* CrFe2Rh3 (space group Cmmm, #65): r²SCAN magnetization M 1.32 μ_B/atom
* Cd3Hg3S4Se2 (space group P3m1, #156), Vac_S^× (site 1 of 4), 36-atom cell, μ_i = μ_i(pure element): HSE (remark: doubtful: it includes the strain energy of another functional's geometry) E_form 1.62 eV